Simulation summary

| Formula | Case | Method | Remark | Activation energy of the defect diffusion coefficient, charge +1, 100–400 °C [eV] | log10 of the diffusion pre-exponential factor D0 in cm²/s, charge state +1, 100 to 400 °C |
|---|---|---|---|---|---|
| hydrogen interstitial in a-InGaZnO4 | 168-atom cell, configuration 7 | r²SCAN + transition-state theory | a learned potential made the glass; the activation energy is too high, to judge by measurements | 0.99 | -2.5 |
| H interstitial in amorphous In-Ge-O (In:Ge = 5:1) | 155-atom cell, configuration 5 | HISS + transition-state theory with r²SCAN prefactors | a learned potential made the glass; the activation energy is too high, to judge by measurements on In-Ga-Zn oxides | 1.26 | -2.1 |
| H interstitial in amorphous Ga-Zn-O (Ga:Zn = 1:1) | 162-atom cell, configuration 7 | HSE06 + transition-state theory with r²SCAN prefactors | a learned potential made the glass; the activation energy is too high, to judge by measurements | 1.13 | -2.1 |